r²SCAN+SOC predicts that the (100) SrPd2InSi surface (P4/nmm, tetragonal) (6.5 Å film) has an electronic DOS in a window of about ±0.2 eV centered on the Fermi energy of 0.480 states/eV per atom. r²SCAN+SOC gives the (001) WPd4 surface (I4/m, tetragonal) (9.6 Å film) an electronic DOS in a window of about ±0.2 eV centered on the Fermi energy of 0.823 states/eV per atom.